Computed values

When Hf on In's site next to interstitial O in bixbyite In2O3 (Ia-3) (charge +1, C1 symmetry, local vibrational mode: the highest of 2, mainly a stretch of O-O) is calculated with r²SCAN, the squared amplitude of the normalized mass-weighted eigenvector on one O atom at a distance of 1.48 Å from the defect O is 0.50, the kinetic energy distribution (KED) fraction for the O atom in the defect is 0.49 and the angle between ⟨110⟩ and the displacement of the defect O atom is 15 °.

We ran r²SCAN on a nearest-neighbor C$_\text{i}$–P$_\text{C}$ pair in 4H-SiC (P6$_{3}$mc, hexagonal) (4H polytype, charge +1, C1 symmetry, local vibrational mode: the highest of 2, mainly a stretch of C-C) and found that its kinetic energy distribution (KED) fraction for the C atom in the defect is 0.55, its modal kinetic energy fraction (one C at 1.48 Å from the defect C) is 0.38, its kinetic energy distribution (KED) fraction for one silicon atom 1.88 Å from the defect's carbon is 0.03 and its vibration angle of the defect's C atom with respect to the c-axis is 84 °.